Calculated properties

Calculations on an In atom (bonded to 4 O; 3.01 Å from the defect) at an O vacancy holding one H (charge +1; as H on metal; the missing O was bonded to 2 In and 2 Zn; nearest metals Zn at 2.2 Å, Zn at 2.3 Å, In at 2.3 Å, In at 2.6 Å and In at 3.0 Å) in amorphous ternary oxide containing indium and zinc in a mole ratio of 2 to 1 with HSE06 on r2SCAN geometries (remark: such values missed their lab check, which had only other elements; a learned potential made the glass) yield a C_Q (e²qQ/h) of ¹¹⁵In of -223 MHz.

With harmonic transition-state theory on optB88-vdW//rev-vdW-DF2, we obtain for adsorbed Co(CO)3(NO) splitting into adsorbed Co(CO)2(NO) and adsorbed CO on the Si-terminated (111) facet of CoSi2, precovered with 5.4 CH3 nm⁻² (1.12 nm² cell) (remark: the same calculation in rev-vdW-DF2 missed its lab check on clean surfaces' barriers; the surface itself rearranges; may be too fast, as any rise to the separated fragments isn't counted) a base-10 logarithm of the forward reaction rate constant in s⁻¹ at 200 °C of 5.6, a base-10 logarithm of the forward reaction rate constant in s⁻¹ at 300 °C of 6.7 and a base-10 logarithm of the forward reaction rate constant in s⁻¹ at 400 °C of 7.5.

With DD-RSH-CAM, we obtain for Ir on In's site in InAl7N8 (Cm) (an ordered alloy) a ZPL for capture of a valence-band hole (initial charge state 0) of 2.72 eV, a reorganisation energy λ for hole capture by a centre of charge 0 of 0.68 eV, an average phonon energy for hole capture in charge state 0 of 81 meV, a lower bound to the Huang-Rhys S factor for hole capture at a centre in charge state 0 of 8.4, a classical barrier ΔEb for non-radiative hole capture in the 0 charge state of 1.52 eV and a luminescence band maximum for radiative capture of a hole by the defect with charge 0 of 2.03 eV.

With r2SCAN-D4/SMD//B3LYP-D4, we obtain for the cleavage of the Ti–O bond by aqueous F⁻ in the Ti(OH)3-OTi(OH)3 cluster model of TiO2 (4 further explicit waters, etchant at 1 mol/L, a path on which the metal first binds the new group) (remark: this method missed its lab check; the metal has fewer neighbors than in many solids, so may react far more easily than its film; the metal may hold too few waters; ωB97M-V's barriers on metals are below measured ones; forms with a further bridge, which can be much lower, were left out) a Δ‡G at 25 °C (greatest increase from the reactants or any preceding local minimum) of 39.6 kJ/mol and a log10(k_Eyring/s⁻¹) per bond at 25 °C with 1 mol/L etchant of 5.8.

With r2SCAN meta-GGA, we obtain for an O atom (bonded to 1 In and 3 Zn; 2.96 Å from the defect) at an O vacancy with one H 3.9 Å away (charge -1; as H on metal; the missing O was bonded to 1 In and 3 Zn; the metals nearest to the vacant site are Zn at 1.5 Å, Zn at 1.7 Å, Zn at 1.8 Å, Zn at 2.6 Å and Zn at 2.9 Å) in amorphous ternary oxide containing indium and zinc in a mole ratio of 1 to 3 (remark: not checked against measurements; a learned potential made the glass; metals trap two of the electrons, and in HSE06 such forms are almost never as stable as charge +1; without the cell's charged background, about 0.2 eV higher per unit of positive charge; with the core hole its sign may differ) an initial-state contribution to the O 1s binding energy shift from the average over O atoms in the defect-free film of 0.03 eV and an initial-state oxygen 1s core-electron binding energy minus that of the same atom without the defect of 0.06 eV.

Calculations on the scandium–hydrogen complex (Sc_Mg–H_i) in MgO (charge 0, atom: Mg with 1 H at 1.82 Å and 6 O at 2.08 to 2.28 Å, 1.8 Å from the defect) with HSE06 ΔSCF on r2SCAN geometries (remark: such values missed their lab check, which had only other elements; the frozen core may make Mg's shifts 10 to 20% too large) yield a Mg 2p core-level shift relative to the perfect crystal of 0.21 eV.

Calculations on the gas-phase dissociative ionization e⁻ + PMe2(SiMe3) → PMe(SiMe3)⁺ (rearranged) + CH3 + 2 e⁻ with r2SCAN-D4//ωB97X-D3(BJ) (remark: not checked against measurements) yield an Eth (thermochemical, 0 K) of 9.79 eV.

Calculations on the reaction O(g) → O(surface) on initially bare Ag(111), after adsorbing 3.5 O per nm² (0.86 nm² cell) with r2SCAN+rVV10 (remark: this method missed its lab check) yield a mean reaction energy between zero coverage and this coverage of -3.44 eV.

Calculations on interstitial O near the interface of amorphous Al2O3 on bixbyite In2O3(001) (0.0 Å into the amorphous Al2O3 from interface 2, bonded to 2 Al + 1 O at charge +2, bonded to 4 In at charge -2, Fermi level at the VBM of bixbyite In2O3, against O2 molecules) with HISS (remark: one site in one model; not converged with the cell's size; not checked against measurements) yield an E_form(q = +2) of -2.38 eV.

With r2SCAN on HSE06 geometries, we obtain for arsenic substituting for indium (As_In) in InP (charge +1, spin 1/2, about Td symmetry, nucleus: In with 4 P at 2.56 Å, 4.97 Å from the atom with the most spin, mean of 12 alike) a net spin within the atom's Voronoi cell of 0.000 electrons.

Calculations on barium substituting for tellurium (Ba_Te) in paratellurite (TeO2) (in the growth that favours it most, with chemical potentials relative to the elements of -6.57 eV for Ba and -0.97 eV for Te) with r2SCAN with HSE06 band edges (remark: not checked against measurements) yield a formation energy (charge 0, Fermi level at VBM) of 2.84 eV, a formation energy (charge -1, Fermi level at VBM) of 4.43 eV, a formation energy (charge -2, Fermi level at VBM) of 5.59 eV and a defect formation energy at mid-gap of 1.43 eV.

With ωB97M-V/SMD//B3LYP-D4, we obtain for the third transition state in the aqueous cleavage of the Nb-N bond of NbO(OH)2-NHNbO(OH)2 (a cluster model of the oxidised surface of a nitride of Nb) by HF (3 further explicit waters, etchant at 1 mol/L, a path on which the metal first binds the new group; at this point: Nb-N breaks and H transfer) a WBI(Nb–N_leaving) of 0.08, a net atomic charge of the niobium centre from intrinsic atomic orbitals of 1.87 e and an IAO-derived partial atomic charge on the N being displaced of -0.91 e.